First-principles data

r2SCAN gives SrAg2GaGe (space group Imm2) a Sr 4d PDOS at E_F (states/eV/Sr atom) of 0.53, an Ag 4d PDOS at E_F (states/eV/Ag atom) of 0.047, a Ga 4s PDOS at E_F (states/eV/Ga atom) of 0.064, a Ga 4p PDOS at E_F (states/eV/Ga atom) of 0.29, a Ge 4s PDOS at E_F (states/eV/Ge atom) of 0.036 and a Ge 4p PDOS at E_F (states/eV/Ge atom) of 0.39.
r2SCAN predicts that Ca8NiAu2 (space group C2/m, monoclinic) has a Ca 3d PDOS at E_F (states/eV/Ca atom) of 0.56, a Ni 3d PDOS at E_F (states/eV/Ni atom) of 0.22 and an Au 5d PDOS at E_F (states/eV/Au atom) of 0.033.
r2SCAN predicts that V5Mo (space group C2/m, monoclinic) has a V 3d PDOS at E_F (states/eV/V atom) of 1.07 and a Mo 4d PDOS at E_F (states/eV/Mo atom) of 0.44.
r2SCAN predicts that Co2VGe (space group Fm-3m, cubic) has a Co 3d PDOS at E_F (states/eV/Co atom) of 0.28, a V 3d PDOS at E_F (states/eV/V atom) of 2.21, a Ge 4s PDOS at E_F (states/eV/Ge atom) of 0.013 and a Ge 4p PDOS at E_F (states/eV/Ge atom) of 0.071.